First-principles data

r²SCAN predicts that the Ca3IrO6(001) surface (#14) (O termination above O and CaIr, from the bulk band edges) has an ionization potential of 5.13 eV.

HSE06 predicts that the Cu2ZnSiTe3S(110) surface (#8) (half a plane of Zn termination above Te, from the bulk band edges) has an ionization potential of 5.25 eV.

HSE06 predicts that the (010) surface of C7H9Cl4Hg2NO (P-1) (ending in Hg over Cl, from the bulk band edges) has an ionization potential of 7.91 eV.

HSE06 predicts that the HoWB4(010) surface (#55) (B termination above B and Ho, from the bulk band edges) (remark: 4f levels left out) has an ionization potential of 4.67 eV.

HSE06 gives the Cu2HgSiTe3Se(11-1) surface (#8) (half a plane of Hg termination above Se, from the bulk band edges) an ionization potential of 4.99 eV.

HSE06 predicts that the (001) surface of VO3 (C2/m) (ending in half a plane of O over half a plane of O and 2 O, from the bulk band edges) has an ionization potential of 8.65 eV.

HSE06 predicts that the (001) surface of α-Ca(BH4)2 (Fddd) (ending in 2 H over BH2, from the bulk band edges) has an ionization potential of 8.35 eV.

r²SCAN gives the huntite CaMg3(CO3)4(10-11) surface (O termination above O and C, from the bulk band edges) an ionization potential of 7.03 eV.